Simulation summary

Within DFT-r2SCAN, NaAlSe2 (space group I4/mcm, tetragonal) is found to have a calculated smallest valence-to-conduction band gap at the same k-point of 3.284 eV.